Calculated properties

rSCAN gives the (001) surface of MnGe (space group P213) (4.7 Å film) a work function of 4.46 eV.

r2SCAN+D3(BJ) predicts that a 2D slab of 1T'-tantalum ditelluride (2 monolayers) has a work function of 4.86 eV.

DFT (PBEsol) gives the (111) facet of cubic PtAg3 (space group Pm-3m) (thickness t = 4.6 Å) a work function of 5.06 eV.

rev-vdW-DF2 predicts that the (100) facet of tetragonal Y2Pd2Pb (space group P4/mbm) (thickness t = 3.9 Å) has a work function of 3.72 eV.

DFT (PBE) gives the (100) facet of monoclinic CoNiGeSi (space group P2_1) (thickness t = 9.2 Å) a work function of 4.67 eV.

vdW-DF predicts that a sheet of CuSnO2 (space group P4mm) (4 layers) (remark: doubtful) has a work function of 4.80 eV.

DFT (PBE) predicts that the (11-20) facet of hexagonal WMo2N3 (space group P-6m2) (thickness t = 5.7 Å) has a work function of 4.35 eV.

r2SCAN+D3(BJ) gives the (10-11) facet of rhombohedral boron subphosphide (B6P) (space group R-3m) (thickness t = 9.5 Å) a work function of 5.95 eV.